{"formula": "ScIBr", "sg": "P2₁/m", "xc": "rVV10", "K0 [GPa]": 23}
{"formula": "Ti₄C₃O", "sg": "Cmmm", "xc": "r2SCAN+SOC", "electronic density of states near the Fermi level (within about 0.4 eV) [states/eV per atom]": 0.311}
{"formula": "selenium disulphide", "sg": "P1", "case": "I_S center (site 1 of 4), doped with 6.25% iodine", "xc": "PBEsol+SOC", "M_tot per cell [Bohr magnetons]": 0.996, "maximum atom-resolved spin moment [Bohr magnetons]": 0.325, "largest single-atom μ_orb (magnitude) [Bohr magnetons]": 0.008}
{"formula": "Co₃SiGe₃", "sg": "Cm", "xc": "r²SCAN", "theoretical density [g/cm3]": 7.474, "mean nearest-neighbour distance [Å]": 2.338, "lattice parameter a [Å]": 11.07, "b lattice parameter [Å]": 3.679, "lattice parameter c [Å]": 4.722, "lattice angle β of the conventional cell [deg]": 102.4}
{"formula": "CaPS₃", "sg": "R3̄", "case": "isolated sheet, layer number N = 1", "xc": "rVV10", "enthalpy of formation [eV per atom]": -1.09}
{"formula": "Ti4CrC2N3", "sg": "R3m", "case": "F substituting for N (site 1 of 3), 1 in 12", "xc": "r²SCAN", "remark": "doubtful", "M_tot per cell [Bohr magnetons]": 8.459}
{"formula": "ZnCdGeO₄", "sg": "Cmcm", "case": "V_Zn× center, 28 atoms per supercell", "xc": "HSE", "computed largest Eg near the Fermi energy [eV]": 1.208, "computed HOMO-LUMO energy gap ΔEHL [eV]": 1.199, "M_tot per cell [Bohr magnetons]": 2, "maximum atom-resolved spin moment [Bohr magnetons]": 0.790}
{"formula": "WNi₂Fe", "sg": "P4/mmm", "xc": "r²SCAN", "remark": "doubtful: the cell and its end members may not have kept one structure", "energy of mixing ΔE_mix (reference states: Fe₃W and Ni₃W, both in space group Pm3̄m) [meV atom⁻¹]": -58.78}
{"formula": "Zn₃Cd₃STe₅", "sg": "P1", "xc": "r²SCAN", "lattice parameter a [Å]": 4.357, "b lattice parameter [Å]": 7.240, "lattice parameter c [Å]": 11.63}
{"formula": "Rb₄K₈SbAsBi₂", "sg": "Imm2", "xc": "r2SCANh", "remark": "doubtful: it includes the strain energy of another functional's geometry", "energy of mixing ΔE_mix (reference states: Rb₂K₄SbBi and Rb₂K₄AsBi, both in space group P6̄m2) [meV atom⁻¹]": -0.279}
{"formula": "Zn₄VTi(101) surface", "sg": "P4/mmm", "case": "10.6 Å slab", "xc": "GGA-PBEsol", "vacuum work function [eV]": 4.43}
{"formula": "Al₄Au₃La₂Si₂", "sg": "Cmmm", "case": "Bᵢ× center, 33 atoms per supercell", "xc": "r²SCAN", "largest displacement of a host atom [Å]": 0.608}